DFT results

In3Se2S2(1 1 0) (C2/m), film 11.1 angstroms in thickness by PBEsol+D3(BJ) (remark: doubtful: it includes the strain energy of another functional's geometry) → surface energy σ 0.76 J/m²
CrV5(10-10) (P6_3/mmc), film 8.5 angstroms in thickness by HSE06 (remark: doubtful: it includes the strain energy of another functional's geometry) → surface energy σ 2.89 J/m²
Sc2TeSe (P-6m2), (11-20) surface, 3.9 Å film by r²SCAN+SOC (remark: doubtful: it includes the strain energy of another functional's geometry) → surface energy σ 0.49 J/m²
L12 Pd3Fe(3 1 1), film 6.9 angstroms in thickness by AM05 (remark: doubtful: it includes the strain energy of another functional's geometry) → surface energy σ 2.08 J/m²
HfTeH2(11-20) (R3m), film 10.6 angstroms in thickness by SevenNet-l3i5 (machine-learned potential) → surface energy σ 0.42 J/m²
YGa3Al2 (P-3m1), (10-10) surface, 11.7 Å film by HSE12 (remark: doubtful: it includes the strain energy of another functional's geometry) → surface energy σ 1.06 J/m²
AgAl3 (Pmmn), (010) surface, 4.0 Å film by optB88-vdW (remark: doubtful: it includes the strain energy of another functional's geometry) → surface energy σ 1.13 J/m²
AuBa2P(11-20) (R3m), film 4.6 angstroms in thickness by r2SCAN → surface energy σ 0.53 J/m²